DFT results

| crystal | space group | system | theory | result |
|---|---|---|---|---|
| alpha-SnO | P4/nmm, No. 129 | H(i) defect | the study of a defect (r²SCAN+rVV10, against HSE06's band edges) | defect formation energy at mid-gap under the most favorable growth conditions 1.88 eV |
| RbTa8C4Se8 | R3m, No. 160 | - | DFT-r2SCAN | bulk modulus K 45 GPa |
| Pd2CuAl3 | P-3m1 | - | DFT-r2SCAN | mass per unit volume 7.17 g/cm^3; energy above the lowest-energy combination of other phases 15 meV/atom; atomisation energy per atom 4.50 eV per atom; DOS at the Fermi level 0.21 per eV per atom |
| Lu6Zr13N20 | R-3m, No. 166 | (0001) surface plane | DFT-r2SCAN | E_surf 0.4 J/m² |
| BaSrC4 | C2, No. 5 | - | DFT-HSE06 | theoretical bandgap 3.3 eV |
| Ag2Pd2O7 | Imma | - | DFT-r2SCAN | average volume per atom 11 Å^3/atom |
| (As4S6)(S8)3 | P1, No. 1 | - | r²SCAN+D4 | E_f 0.0 eV per atom |
| W3CrTc8Si4 | Pm-3m | - | DFT-r2SCAN | maximum local magnetic moment 2.16 μB; spontaneous magnetization 0.00 T; magnitude of the spin polarisation P at the Fermi energy 0.00 %; magnetic energy difference ΔE = E_other − E_FM (lowest-energy other order) -68 meV per magnetic atom |